Calculated properties

Q: What does mBEEF give for caesium lead bromide (R-3c)?
A: The formation energy per atom is -1.54 eV per atom.

Q: What does PET-OMAD-S (machine-learned potential) give for AlCuSiTe4 (I-4) (-2% biaxial strain in the (001) plane)?
A: The volume is 28.0 Å³ per atom.

Q: What does BEEF-vdW give for PtBiSe (Pmn21) (+1.5% shear strain between [001] and [100])?
A: The density of states N(E) averaged over approximately E_F ± 0.2 eV is 0.553 states/eV per atom, the energy difference ΔE with respect to the unstrained lattice is 0.362 meV atom⁻¹ and the σ_shear is 0.299 GPa.

Q: What does HSE06 give for Nb6Ti2C4AsP3 (Cm) (remark: doubtful: it includes the strain energy of another functional's geometry)?
A: The formation energy per atom is -0.99 eV per atom.

Q: What does r2SCAN give for CN (P63mc)?
A: The density of states N(E) averaged over approximately E_F ± 0.2 eV is 0.412 states/eV per atom, the average Fermi velocity is 5.345 10⁵ m/s and the energy relative to the Pnnm phase is 1711 meV atom⁻¹.

Task: estimate the LDA result for Nb2AlGa (F222) (remark: doubtful: it includes the strain energy of another functional's geometry).
Answer: ΔE relative to the P2/c configuration -11.20 meV atom⁻¹

Task: estimate the optB86b-vdW result for the Ta-Mo compound Ta7Mo (I4/mmm).
Answer: density of states N(E) averaged over approximately E_F ± 0.2 eV 1.226 states/eV per atom

Q: What does LDA give for the Pt-Ni compound Pt5Ni (P4/mmm) (no spin)?
A: The calculated band gap is 0.00 eV.